Compound  Symmetry  System  Theory  Remark  Result
rutile TiO2 with 3.5 substitutions per nm² (2 Br for one O) on its originally clean (110) facet  -  cell area 1.15 nm²  HSE06//r2SCAN+rVV10  sensitive to the slab's thickness  shift of the vacuum level from the unmodified surface (against the potential deep in the slab) 0.90 eV
La1 Ni1 Si2  Cmcm, orthorhombic  after r2SCAN structural relaxation, unit cell with c < a < b  r2SCAN+SOC  -  product ρλ of resistivity and mean free path (constant mean free path, along a) 14.6 ×10⁻¹⁶ Ω m²; product ρλ of resistivity and mean free path (constant mean free path, along b) 24.7 ×10⁻¹⁶ Ω m²; product ρλ of resistivity and mean free path (constant mean free path, along c) 11.7 ×10⁻¹⁶ Ω m²; product ρλ of resistivity and mean free path (constant mean free path, from the conductivity's mean over directions) 15.4 ×10⁻¹⁶ Ω m²
amorphous In-Ga-Zn oxide (In:Ga:Zn = 1:1:2)  -  Ga atom (bonded to 6 O; to 5 O without the defect; 3.96 Å from the defect) at interstitial H (charge -1; as H on metal; nearest metals Zn at 1.7 Å, Zn at 1.7 Å, Ga at 2.5 Å, Zn at 3.0 Å and Ga at 3.2 Å)  DFT-r2SCAN  such values missed their lab check; a learned potential made the glass; usually not the lowest form at this charge  quadrupole coupling C_Q of ⁷¹Ga 10.7 MHz; field-gradient asymmetry η 0.09
CoCl2(10-14) + 1 CoCl2 unit  -  reaction Co* + CO(g) → Co(CO)* at the added Co atom (originally bonded to 4 Cl), cell area 1.49 nm²  r2SCAN+rVV10  not checked against measurements  reaction energy of the ligand's uptake -1.33 eV